DFT results

Formula & Symmetry & Functional & Theoretical bandgap energy [eV] & observed \\
\hline
CdO & P6_3/m, No. 176 & HSE06 & 1.5 & CdO (Fm-3m): optical gap = 2.3 eV \\